DFT-r2SCAN predicts that Sc4SiTeSe2 (P2/m) (remark: metallic, and in good metals electrons carry most of the heat) has a bulk/shear modulus ratio of 1.57, a longitudinal sound velocity vL of 5.54 km/s, a transverse speed of sound of 3.25 km/s, a Debye-averaged speed of sound of 3.60 km/s, a θ_Debye of 384 K and a κ_min of 0.86 W/m-K.
DFT-r2SCAN gives Ca2Pt4AlGe3 (P-4m2, No. 115) a ρλ along the worst axis of 34.9 ×10⁻¹⁶ Ω m².
r2SCAN+rVV10 predicts that CsPuSnSe3 (P21/m) has a me* of 4.90 m_e.
DFT-r2SCAN predicts that Zr3IrAu2Zn3 (P-62m, No. 189) has a R(450 nm) of 50 %, a R(550 nm) of 51 %, a R(633 nm) of 48 % and a R(650 nm) of 47 %.
r2SCAN+rVV10 gives Li2YScTe4 (P2/m, No. 10) an occupied Te 5p band center relative to the valence band maximum of -2.19 eV.
DFT-r2SCAN gives YZr2Co3 (P4/mmm, No. 123) a volume per atom of 17.4 Å³ per atom.
r2SCAN+SOC gives Ba8Te4Se3S (R-3m) a valence-band spin splitting Δv of 0.00 meV, a k-linear spin-splitting coefficient of the valence band of 0.00 eV Å, a conduction-electron spin splitting of 0.00 meV and a spin-splitting coefficient α for conduction electrons of 0.00 eV Å.
r2SCAN+rVV10 predicts that C4H8N2O3 (P2_1, No. 4) has an effective mass of electrons at an angle of 17° to the crystallographic c axis of 1.8 m_e, an electron m* (∥ b) of 4.5 m_e and an effective electron mass at 17° to the a* axis of 5.9 m_e.
r2SCAN+rVV10 gives BaYAuTe2S (Cmcm, No. 63) an occupied Te 5s band center relative to the valence band maximum of -10.96 eV, a 5p-projected electron count per Te site in the occupied bands of 4.9, an occupied Te 5p band center relative to the valence band maximum of -2.42 eV, a 3p-projected electron count per S site in the occupied bands of 4.9 and an occupied S 3p band center relative to the valence band maximum of -3.53 eV.
r2SCAN+U gives Ba3FeSbO7 (I4mm) a hole effective mass mh* in the (001) plane of 0.65 m_e.
DFT-r2SCAN predicts that FePt6Ga (P4/mmm) has a 3d-projected electron count per Fe site in the occupied bands of 6.3, an occupied Fe 3d band center relative to the Fermi level of -4.27 eV, a 5d-projected electron count per Pt site in the occupied bands of 9.0, an occupied Pt 5d band center relative to the Fermi level of -3.58 eV, a 4s-projected electron count per Ga site in the occupied bands of 1.3 and an occupied Ga 4s band center relative to the Fermi level of -6.98 eV.
DFT-r2SCAN gives Ta3InB2 (P63/mmc) a Ta 5d partial density of states at the Fermi level per eV per Ta atom of 0.55, an In 5s partial density of states at the Fermi level per eV per In atom of 0.013, an In 5p partial density of states at the Fermi level per eV per In atom of 0.074 and a B 2p partial density of states at the Fermi level per eV per B atom of 0.041.
DFT-r2SCAN gives YZrRh (Pmmn) a shortest Zr–Rh bond length of 2.59 angstrom and a shortest Y–Rh bond length of 2.81 angstrom.
r2SCAN+rVV10 gives Ba8PN3I4 (R-3m) a principal component of the electric field gradient at the phosphorus site of 1.93 ×10²¹ V/m², a P-site field-gradient asymmetry parameter of 0.00, a principal component of the electric field gradient at the nitrogen site of 0.79 ×10²¹ V/m², a N-site field-gradient asymmetry parameter of 0.64, an absolute value of the nuclear quadrupole coupling constant of nitrogen of 0.388 MHz and a highest ν_NQR(N) of 0.354 MHz.
DFT-r2SCAN gives Y3ScGa2 (Ibam) a mean Bader effective charge QB of Y of 1.31 e, a mean Bader effective charge QB of Sc of 1.11 e and a mean Bader effective charge QB of Ga of -2.52 e.
DFT-r2SCAN predicts that CaRuAsF (P4/nmm, No. 129) has an ωp of 2.64 eV, an RMS Fermi velocity of 4.40 ×10⁵ m/s, a bulk resistivity × electron mean free path of 32.3 ×10⁻¹⁶ Ω m², a minimum plasma energy ħω_p of 0.17 eV, a maximum Drude plasma frequency of 3.23 eV and a resistivity–mean free path product along the best axis of 21.6 ×10⁻¹⁶ Ω m².
DFT-r2SCAN gives SrCuGaSi2 (I-4m2, No. 119) a density of electronic states at εF of 0.16 per eV per atom.
DFT-r2SCAN predicts that Ti4Co5Ni (P4/mmm, No. 123) has a R(450 nm) of 56 %, a R(550 nm) of 52 %, a R(633 nm) of 51 % and a R(650 nm) of 51 %.
DFT-r2SCAN predicts that Ra2CaCu2HgO6 (P4/mmm) has an energy above hull (E_hull) of 1 meV per atom, a cohesive energy per atom of 4.34 eV per atom, a calculated density of 7.64 g/cm3 and a ΔEf with SOC of -1.825 eV per atom.
DFT-r2SCAN gives Ra2PmRuO6 (Fm-3m, No. 225) a magnitude of the Ru spin magnetic moment with spin-orbit coupling, excluding 4f moments of 1.58 μB.
DFT-r2SCAN gives YPd5P (P4/mmm) a formation enthalpy of -0.78 eV per atom.
DFT-r2SCAN gives Hf2Ir2Sn (P4/mbm, No. 127) a modulus of rigidity of 71.6 GPa, a Young's modulus E of 190 GPa, a lateral contraction ratio ν of 0.32, a calculated density of 15.3 g/cm3, a bulk modulus B of 180 GPa and an elastic anisotropy index Aᵁ of 0.62.
r2SCAN+SOC gives Ba4TiN4 (P-1, No. 2) a r2SCAN band gap with spin-orbit coupling of 1.13 eV.
DFT-r2SCAN predicts that Ni3GaGe3 (R-3, No. 148) has a mean imaginary dielectric constant ε₂ due to interband transitions at wavelengths of 800 to 2500 nm of 24.
DFT-r2SCAN gives monoclinic cesium dihydrogen phosphate (P2_1/m, No. 11) an Eg (r2SCAN, no SOC) of 5.98 eV.
DFT-r2SCAN predicts that Cu3Pd3Se8 (R-3m, No. 166) has a C_abs/V of a small sphere in water (400–700 nm) of 23 μm²/μm³ and a C_abs/V of a small sphere in water (700–1350 nm) of 5.6 μm²/μm³.
r2SCAN+rVV10 gives CsBeGaI4 (P2_1/m, No. 11) a formation enthalpy of -0.89 eV per atom.
DFT-r2SCAN gives GdY3V4O16 (C222, No. 21) a magnetic moment of 0.29 μB per atom.
r2SCAN+rVV10 gives Rb2NaSbCl6 (Fm-3m, No. 225) a formation enthalpy of -1.80 eV per atom.
r2SCAN+rVV10 shifted to the HSE06 gap gives Pb2CdO2ICl (Cm, No. 8) an index of refraction at 589 nm for light polarized 49° from the c-axis of 2.31, a refractive index along the b axis at 589 nm of 2.40 and a principal refractive index at 589 nm (16° from a) of 2.44.
DFT-r2SCAN predicts that kravtsovite (PdAg2S) has a mean Bader effective charge QB of Pd of -0.03 e, a mean Bader effective charge QB of Ag of 0.32 e and a mean Bader effective charge QB of S of -0.61 e.
DFT-r2SCAN gives Sr2CuAu3Al4 (P-4m2, No. 115) a ⟨V_Bader⟩(Sr) of 18.6 Å3, a ⟨V_Bader⟩(Cu) of 21.6 Å3, a ⟨V_Bader⟩(Au) of 35.2 Å3 and a ⟨V_Bader⟩(Al) of 10.8 Å3.